First-principles data

According to r2SCAN+rVV10, the P21/c phase of Hf₀.₅Zr₀.₅O₂ (ε_xx = ε_yy = -2% referred to the polar phase's (101) plane, this phase's own lowest-energy orientation, one SQS realization, Hf₁₆Zr₁₆O₆₄) (remark: not checked against measurements; the monoclinic phase is strongly distorted) has an energy relative to the polar orthorhombic Pca2_1 film of 29.3 meV per formula unit.
According to r2SCAN+rVV10, tetragonal (P42/nmc) HfO₂:Sr with Sr at a cation-site fraction of 6.25% and compensating V_O at an O-site fraction of 3.12% (ε_xx = ε_yy = +2% referred to the polar phase's (111) plane, this phase's own lowest-energy orientation, one SQS realization, Hf₃₀Sr₂O₆₂) (remark: this method missed its lab check; the polar phase is strongly distorted; the tetragonal cell is distorted, and is tetragonal only on average) has an energy relative to the polar orthorhombic Pca2_1 film of -13.6 meV per formula unit.
At the r2SCAN+rVV10 level, La-doped antipolar orthorhombic Pbca HfO₂ with 6.25% La on the cation sites and 1.56% charge-compensating O vacancies on the O sites (ε_xx = ε_yy = -1% referred to the polar phase's (001) plane, this phase's own lowest-energy orientation, one SQS realization, Hf₃₀La₂O₆₃) (remark: not checked against measurements) shows an energy relative to the polar orthorhombic Pca2_1 film of -16.7 meV per formula unit.
According to DFT-r2SCAN, monoclinic (P21/c) ZrO2 with Ce on 12.5% of the cation sites (clamped to the polar phase's (111) plane at +2% biaxial strain, in its own lowest orientation, one quasi-random Zr28Ce4O64 cell) (remark: not checked against measurements) has an energy relative to the polar orthorhombic Pca2_1 film of 3.6 meV per formula unit.
According to HSE06 on r2SCAN+rVV10 geometries, monoclinic HfO₂, space group P21/c, doped with neodymium (6.25% of cation sites) and containing 1.56% compensating oxygen vacancies (ε_xx = ε_yy = +2% referred to the polar phase's (111) plane, this phase's own lowest-energy orientation, one SQS realization, Hf₃₀Nd₂O₆₃) (remark: not checked against measurements) has an energy relative to the polar orthorhombic Pca2_1 film of 6.6 meV per formula unit.
According to DFT-PBEsol, HfO₂ with the monoclinic P21/c structure and dual cation substitution by La (6.25%) and Nb (6.25%) (ε_xx = ε_yy = -2% referred to the polar phase's (001) plane, this phase's own lowest-energy orientation, one SQS realization, Hf₂₈La₂Nb₂O₆₄) (remark: not checked against measurements) has an energy relative to the polar orthorhombic Pca2_1 film of -28.4 meV per formula unit.
According to DFT (LDA), monoclinic HfO₂, space group P21/c, doped with aluminum (12.5% of cation sites) and containing 3.12% compensating oxygen vacancies (ε_xx = ε_yy = +2% referred to the polar phase's (001) plane, this phase's own lowest-energy orientation, one SQS realization, Hf₂₈Al₄O₆₂) (remark: not checked against measurements; a more distorted form of the stress-free polar phase is lower) has an energy relative to the polar orthorhombic Pca2_1 film of -78.1 meV per formula unit.
According to DFT-r2SCAN, polar Pca2₁ HfO₂ containing Y on 12.5% of cation sites together with compensating O-site vacancies on 3.12% of O sites (ε_xx = ε_yy = 0% referred to the polar phase's (111) plane, this phase's own lowest-energy orientation, one SQS realization, Hf₂₈Y₄O₆₂) (remark: not checked against measurements) has an energy relative to the polar orthorhombic Pca2_1 film of 0.0 meV per formula unit.